DFT results

Crystal; Space group; Case; Theory; Remark; Result
SrWO4; C2/c; Ca substituting for Sr, 1 in 4; TPSSh; -; "computed largest energy gap near the Fermi level 5.336 eV; computed electronic gap between occupied and empty levels 5.336 eV"
CuBC4N4; P-43m; Ru substituting for Cu, 1 in 4; BLYP; -; "total magnetization of the cell 3 μB; largest local spin magnetic moment μ_spin 2.274 μB"
In3AlSe6; Cm, monoclinic; -; LDA; -; "computed largest energy gap near the Fermi level 0.336 eV; computed electronic gap between occupied and empty levels 0.336 eV"
Mg3SSe2; Cc; (010) surface, 12.4 Å film; TASK; -; ionization energy 6.5 eV
HfZn3Ga3; R-3m, rhombohedral; Sn incorporated on the Ga sublattice (SnGa), 1-in-12 replacement; r2SCAN+SOC; -; density of states within about 0.4 eV of the Fermi energy 0.236 states/eV per atom
SnSi6Ge7; Cm; Sb substituting for Ge (site 7 of 7), 1 in 21; PET-OMAD-S (machine-learned potential); -; substitution energy 0.7 eV
Zr5TiZn6; Cmmm; neutral Ti-on-Zn antisite (next to 1 Ti, 6 Zn and 7 Zr), 36-atom cell; r²SCAN; -; maximum change in position of a host atom 0.091 angstrom
Sc8RuCu2; C2/m; (110) surface, 13.4 Å film; r²SCAN; -; density of states within about 0.2 eV of the Fermi energy 0.899 states/eV per atom
EuI2; Pbca; (010) surface, 14.8 Å film; PBEsol; -; net magnetic moment μ 2.3 μB per atom
Sc4ZrN4; I4/m; (101) surface, 11.4 Å film; PBEsol; -; electron work function 2.9 eV
Y2BiSbO8; Cmmm; (010) surface, 10.8 Å film; HSE06; -; ionization energy 8.0 eV
cubic lanthanum sesquioxide; Ia-3, cubic; W incorporated on the La sublattice (WLa) (site 1 of 2), 1-in-16 replacement; PBEsol; -; total magnetization of the cell 2.926 μB
Hg3STe2; Imm2, orthorhombic; (100) surface plane, film thickness 4.5 Å; PBEsol; -; EA 3.9 eV
Fe2PtPd; P4/mmm, tetragonal; (110) surface plane, film thickness 9.5 Å; GAM; -; "density of states within about 0.2 eV of the Fermi energy 0.826 states/eV per atom; spin polarization ratio near the Fermi energy -68.76 %; largest local spin magnetic moment μ_spin 3.252 μB"
BaSrSn3O8; Cm, monoclinic; -; N12; -; heat of formation -2.1 eV atom⁻¹
GaAl4As3Sb2; I-4m2, tetragonal; Ge incorporated on the Al sublattice (GeAl) (site 1 of 2), 1-in-20 replacement; MS0; doubtful: it includes the strain energy of another functional's geometry; substitution energy 1.7 eV
Hf6CN; P-31c; Cl substituting for C, 16.7% Cl; r²SCAN; -; density of states within about 0.4 eV of the Fermi energy 0.564 states/eV per atom
In6Ga2PtO8; Fm-3m, cubic; -; r²SCAN; -; "polycrystalline longitudinal sound velocity 5.432 km/s; vt (polycrystal) 2.802 km/s; Debye temperature from elastic wave velocities 380.1 K"
NiTi; Pnma; (001) surface, 10.1 Å film; r2SCAN+rVV10; -; electron work function 3.8 eV
RhPt; I41/amd; (110) surface, 8.2 Å film; HSE12s; doubtful: it includes the strain energy of another functional's geometry; surface energy γ 2.3 J/m²
InAl2AsSb2; Imm2, orthorhombic; (010) surface plane, film thickness 12.9 Å; HSE06; -; computed min. direct gap 1.726 eV
MgTi2C; R3m, rhombohedral; (11-20) surface plane, film thickness 9.2 Å; r²SCAN; -; electron work function 3.3 eV
Ba6IrPtAu2; R3, rhombohedral; Hg incorporated on the Au sublattice (HgAu) (site 2 of 2), 7.14% Hg doping; PBEsol; -; density of states within about 0.4 eV of the Fermi energy 0.643 states/eV per atom
MgCd4Se5; I-4, tetragonal; (100) surface plane, film thickness 4.8 Å; HISS; -; EA 4.1 eV